low-cristobalite SiO2(101) covered with OCH3 at an areal density of 4.9 nm⁻², surface O atom (bonded to Si, and to Si of the adsorbate; 0.8 Å below the adsorbate-free surface's top heavy atom) beside reacted SiCl4 (split into Cl3Si (on O) and CH3Cl (with CH3 from the slab, with no bond to the surface)), areal coverage of 0.61 per square nanometer by r2SCAN on r2SCAN+rVV10 geometries (remark: other products may be lower) => net Bader charge of the oxygen atom in the ground state -1.61 e, Bader charge on O in the core-hole state, including the charge of the hole -0.91 e
o-HfO2 (Pca21), Al at an interstitial site by hybrid DFT (HSE06) (remark: a lower state may be missing; the host's gap may be too narrow; this method missed its lab check) => (-1/-3) transition level above the valence band 5.49 eV, (-1/-3) transition level below the conduction band 0.60 eV